Calculated properties

LiAg$_{2}$ [#164] by DFT-PBE (remark: without LO-TO splitting) => ω$_{max}$(Γ) 352 cm-1